First-principles data

Mg4ZrTiO8 in P-1 by TM (remark: doubtful: it includes the strain energy of another functional's geometry) => excess enthalpy over a mechanical mixture of C2/m Mg2ZrO4 and C2/m Mg2TiO4 7.929 meV per atom